{"formula": "ordered Al0.625Ga0.375Sb0.5As0.5", "sg": "Cm, No. 8", "xc": "PBEsol+D3(BJ)", "remark": "doubtful: it includes the strain energy of another functional's geometry", "heat of formation [eV per atom]": 0.00}
{"formula": "Pt2MnZr", "sg": "P4/mmm, No. 123", "case": "neutral C interstitial, cell size N_atoms = 32", "xc": "PBEsol", "electronic DOS in a window of about ±0.4 eV centered on the Fermi energy [states/eV per atom]": 0.592, "spin polarization near the Fermi level [%]": -56.02, "total magnetization of the cell [Bohr magnetons]": 20.68, "largest local magnetic moment (spin contribution) [Bohr magnetons]": 2.899}
{"formula": "BaIrCu", "sg": "C2/m", "case": "La substituting for Ba, 1 in 12", "xc": "r²SCAN+SOC", "remark": "doubtful: it includes the strain energy of another functional's geometry", "energy of substitution [eV]": -0.72}
{"formula": "AlIn2As3", "sg": "P63mc, No. 186", "xc": "HSE06", "computed widest gap in the density of states around EF [eV]": 1.008, "computed highest occupied to lowest unoccupied eigenvalue gap [eV]": 1.008}
{"formula": "Ni3Ta2", "sg": "P4/nmm, No. 129", "xc": "MACE-MPA-0 (machine-learned potential)", "polycrystalline shear modulus in the Voigt-Reuss-Hill approximation [GPa]": 76.03, "VRH Young's modulus [GPa]": 199.7, "C11 [GPa]": 225.8, "C12 [GPa]": 159.4, "C13 [GPa]": 129.0, "C33 [GPa]": 325.8}
{"formula": "Al2CuNi", "sg": "R3m, No. 160", "xc": "r2SCAN", "heat of formation [eV per atom]": -0.10}
{"formula": "Cu3Ni2Mg", "sg": "R-3m, No. 166", "case": "(0001) surface, 6.3 Å thick film", "xc": "LDA", "computed band-gap energy [eV]": 0.00}
{"formula": "Ag8Ge", "sg": "C2/m, No. 12", "xc": "AM05", "remark": "doubtful", "electronic DOS in a window of about ±0.4 eV centered on the Fermi energy [states/eV per atom]": 0.257}
{"formula": "Ni5GeS2", "sg": "I4/mmm", "case": "sheet, 1 layer", "xc": "rVV10", "heat of formation [eV per atom]": -0.30}
{"formula": "SnCr4S8", "sg": "F-43m, No. 216", "case": "(001) surface, 10.0 Å thick film", "xc": "HSEsol", "computed band-gap energy [eV]": 0.71}
{"formula": "ScNiC2", "case": "(100) film, about 8 Å thick, with Fe for the outermost Ni", "xc": "HSE06", "remark": "doubtful", "workfunction [eV]": 3.72}
{"formula": "ordered Hf0.6Ti0.4S0.4Se1.6", "sg": "P3m1, No. 156", "case": "neutral missing Ti atom (next to 6 Se), cell size N_atoms = 45", "xc": "rVV10", "electronic DOS in a window of about ±0.4 eV centered on the Fermi energy [states/eV per atom]": 0.216}
{"formula": "GaTeSiAs", "sg": "P3m1, No. 156", "case": "sheet, 1-layer-thick film", "xc": "r²SCAN+D3(BJ)", "remark": "doubtful", "computed band-gap energy [eV]": 1.56}
{"formula": "SiC2N4", "sg": "Pn-3m, No. 224", "case": "Rh-on-Si substitution, sublattice concentration 1/8", "xc": "r2SCAN", "total magnetization of the cell [Bohr magnetons]": 1, "largest local magnetic moment (spin contribution) [Bohr magnetons]": 0.676}
{"formula": "Ni4Pd", "sg": "C2/m, No. 12", "case": "(100) surface, 3.6 Å thick film", "xc": "r2SCAN", "remark": "doubtful: it includes the strain energy of another functional's geometry", "surface energy per unit area [J/m^2]": 2.11}
{"formula": "Co4WNb", "sg": "P-3m1, No. 164", "case": "Ti-on-Nb substitution, sublattice concentration 1/6", "xc": "r2SCAN", "lattice parameter a [Å]": 4.664, "lattice constant c [Å]": 7.651, "mean dopant–neighbour distance over the 16 closest atoms [Å]": 2.777, "ΔV_atom/V_atom [%]": -0.389}